When the Al primary knock-on atom (PKA) in cubic AlAs in F-43m (single 29.7 eV recoil along [-1 0.15 0.55] in a 144-atom cell at 0 K, 4-fold As coordination, launched 46° from the vector to a bonded neighbour, initial line of flight passing 1.1 Å from the As atom 4.6 Å ahead) is calculated with r²SCAN molecular dynamics, the residual Al vacancy count is 1, the residual As vacancy count is 1, the total number of atoms left in interstitial, off-lattice or antisite positions is 3, the like-atom replacement count is 1 and the final PKA distance d_final from its starting site is 5.5 Å.